r2SCAN on r2SCAN+rVV10 geometries run on (0001)-oriented AlN with three-quarters of a monolayer of fluorine atoms, referenced to the topmost aluminum layer, surface Al atom (bonded to F and 3 N; 1.7 Å below the adsorbate-free surface's top heavy atom) beside intact adsorbed SiH4, 1.00 nm⁻² coverage (remark: the slab has an unscreened polarization field; a bond of the surface opens) finished: net Bader charge of the aluminum atom in the ground state = 2.43 e, Al Bader charge (core-hole state, incl. hole charge) = 2.77 e
r²SCAN run on Mo(110)/a-Al2O3/Mo(110) stack with 6.2 extra O atoms per nm², Al atom (bonded to 5 O at 1.81 to 1.94 Å; bonded to the added O; 2.6 Å into the amorphous Al2O3 from the electrode's outer plane) at interstitial O (1.1 Å outside the electrode's outer plane) in a stack (remark: one small model of the interface; the stack has a lower, rebuilt form) finished: ground-state net Bader charge on the aluminum atom = 2.58 e, occupancy gain of the atom carrying the core hole (states within about ±1 eV of E_F) = 0.02
r2SCAN on r2SCAN+rVV10 geometries run on Al(111) (clean surface), surface Al atom (bonded to 5 Al, and to O and C of the adsorbate; 0.4 Å above the adsorbate-free surface's top heavy atom) beside reacted Mo(CO)6 (split into C6MoO5 (on Al) and O (on Al)), 0.91 nm⁻² coverage (remark: other products may be lower) finished: net Bader charge of the aluminum atom in the ground state = 1.55 e, Al Bader charge (core-hole state, incl. hole charge) = 0.73 e
r²SCAN run on cubic Ni3Si (trinickel silicide) (space group Pm-3m, #221), one extra Al atom, in a Ni site, the original Ni pushed off it finished: q_Bader(Al) = 2.23 e, local magnetic moment on Al = 0 Bohr magnetons, V_rel = 21.9 Å^3, minimum Al-Ni distance = 2.30 Å, minimum Al-Si distance = 2.60 Å
r²SCAN run on Al interstitial in a-Al2SiO5, charge state 0, averaged over the lowest-energy site in each cell (remark: a learned potential made the glass; charge or spin leaves the guest in some cells) finished: QTAIM charge of Al = 2.35 e
r2SCAN on r2SCAN+rVV10 geometries run on Si(100)-(2×1):Cl with Cl–Si–Si–Cl dimers, Al atom (in C6H18AlN3; bonded to 3 N, and to Cl of the surface) of reacted Al(NMe2)3 (turned into C6H18AlClN3 (with Cl from the slab, on Si)), 0.85 nm⁻² coverage (remark: other products may be lower) finished: net Bader charge of the aluminum atom in the ground state = 2.40 e, Al Bader charge (core-hole state, incl. hole charge) = 2.67 e, number of electrons gained by the adsorbate on core-hole formation from Bader analysis, which overestimates the charge transfer = 0.30
r2SCAN on r2SCAN+rVV10 geometries run on bare amorphous Al2O3, surface Al atom (bonded to 5 O; 2.5 Å below the adsorbate-free surface's top heavy atom) beside reacted InMe3 (split into C2H6In (on O) and CH3 (on Al)), coverage 0.90 per nm² (remark: one small patch, and a learned potential made the glass; other products may be lower) finished: net Bader charge of the aluminum atom in the ground state = 2.50 e, Al Bader charge (core-hole state, incl. hole charge) = 2.94 e
r2SCAN on r2SCAN+rVV10 geometries run on Cu(111) (clean surface), Al atom (bonded to C and 2 Cl, and to 3 Cu of the surface) of intact adsorbed AlMeCl2, 1.14 nm⁻² coverage finished: net Bader charge of the aluminum atom in the ground state = 2.18 e, Al Bader charge (core-hole state, incl. hole charge) = 1.65 e, number of electrons gained by the adsorbate on core-hole formation from Bader analysis, which overestimates the charge transfer = 1.21